Computed values

## hexagonal SiSn (P6$_3$mc)
DFT (PBE) results
remark: doubtful: it includes the strain energy of another functional's geometry
E$_f$: 0.18 eV/atom

## Cd2SbTaAs4 (Pmm2)
DFT (PBEsol) results
E$_f$: 0.13 eV/atom